{"compound": "amorphous In-Ga-Zn oxide (In:Ga:Zn = 2:1:1)", "system": "In atom (bonded to 5 O; 3.81 Å from the defect) at an O vacancy holding one H (charge +1; as H on metal; the missing O was bonded to 1 Ga and 2 Zn; nearest metals Ga at 1.9 Å, Zn at 2.0 Å, Zn at 2.8 Å, Zn at 3.0 Å and Zn at 3.3 Å)", "method": "r2SCAN meta-GGA", "remark": "such values missed their lab check, which had only other elements; a learned potential made the glass", "QCC C_Q for In-115 [MHz]": 287, "EFG tensor asymmetry": 0.73}
{"compound": "Al_Ru defect 2.2 Å beneath the CsCl-type RuSi(110) surface with mixed Ru/Si termination", "method": "RPBE on rescaled rev-vdW-DF2 geometries", "remark": "the same calculation in rev-vdW-DF2 missed its lab check on pure metals", "E_f(Al_Ru) with respect to solid Al and Ru [eV]": 1.56, "energy of the impurity at this site relative to the same kind of site 4.2 Å deep (negative means more stable here) [eV]": -0.71}
{"compound": "indium zinc oxide (amorphous, 1 In per 3 Zn)", "system": "Zn atom (bonded to 4 O; 3.82 Å from the defect) at interstitial H (charge +1; as a hydroxyl; nearest metals Zn at 2.4 Å, Zn at 2.4 Å, Zn at 2.4 Å, In at 2.5 Å and In at 2.7 Å)", "method": "LAK on r2SCAN geometries", "remark": "such values missed their lab check; a learned potential made the glass; the sign means little, as η is near 1", "electric quadrupole interaction constant C_Q(⁶⁷Zn) [MHz]": 16.5}
{"compound": "bare TiN(100)", "system": "bis(ethylcyclopentadienyl)ruthenium adsorbed on a full inhibitor layer of butanal (bound by butanal → C4H7O* + ½ H2; 5.6 per nm²), less one molecule per cell,, 1.78 nm² cell", "method": "r2SCAN+rVV10", "remark": "not checked against measurements", "molecular adsorption energy, E(surface + molecule) − E(surface) − E(molecule) [eV]": -0.68}
{"compound": "NiCl2* + Si* → NiCl* + SiCl* on Si-terminated NiSi2(111)", "method": "rev-vdW-DF2", "remark": "this method puts whole depositions too far uphill", "reaction energy at infinite separation of the adsorbed species [eV]": -0.33}
{"compound": "interstitial H near the interface of SiO2 on Si(001) under 1.5% biaxial compression", "system": "8.3 Å into the Si from interface 1, bonded to 2 Si at charge +1, bonded to 1 Si at charge -1", "method": "HISS", "remark": "one site in one model; a metastable level in HSE06; the same calculation in HSE06 missed its lab check", "thermodynamic charge-state transition energy (+1/0) from the top of the silicon valence band [eV]": 1.05, "thermodynamic charge-state transition energy (0/-1) from the top of the silicon valence band [eV]": 0.84}
{"compound": "an isolated pair of neutral S and Sc atoms", "system": "lowest electronic state found, head-on collision, by centre-of-mass energy", "method": "scalar-relativistic MP2", "remark": "not checked against measurements; less sure, as one determinant describes the pair poorly", "distance of closest approach at 10 eV [angstrom]": 1.427}
{"compound": "La3Sn7", "space_group": "#65", "system": "r2SCAN structure, axes a < c < b", "method": "r2SCAN + SOC", "specific Sharvin conductance, (111) plane [×10¹⁵ S/m²]": 0.289}
{"compound": "Nb(110) with 0.8 F/nm² on the terrace", "system": "etch step *NbF3 + *F → NbF4(g) (the Nb is an adatom, and takes F from the terrace), 1.23 nm² cell", "method": "r2SCAN+rVV10", "Bader charge of the reacting F atom at the transition state [e]": -0.80}
{"compound": "germanium (Ge)", "system": "oxygen substitutional (OGe), neutral, O relaxed off the site, 1e20 defects/cm³", "method": "r2SCAN + T-matrix and Boltzmann transport", "remark": "this method missed its lab check; rough, as an atom is too loosely held to be harmonic; sensitive to a small gap between the defect's levels", "phonon thermal conductivity degradation (T = 300 K) [%]": 62, "1/κ_defective − 1/κ_pristine at room temperature [m K/kW]": 27}
{"compound": "Pbcn-phase Hf0.5Zr0.5O2 with Sn substituting 37.5% of the cations", "system": "stress-free, one quasi-random Sn12Hf10Zr10O64 cell", "method": "r2SCAN+rVV10", "remark": "not checked against measurements; the monoclinic phase is strongly distorted", "energy referenced to the monoclinic P2_1/c phase [meV per formula unit]": -4.3}
{"compound": "reaction Cu(dmap)* + H* → Cu* + Hdmap* on Al-terminated θ-CuAl2(001)", "system": "Hdmap: 1-dimethylamino-2-propanol, dmap: 1-dimethylamino-2-propoxide", "method": "harmonic transition-state theory on optB88-vdW//rev-vdW-DF2", "remark": "the same calculation in rev-vdW-DF2 missed its lab check on barriers; the surface itself rearranges; the saddle is only one stage's, and another may be higher; DFT didn't follow the whole path", "log₁₀(k_−1/s⁻¹), reverse step, per site with θ = 1 for each reacting adsorbate, T = 300 °C": 9.2}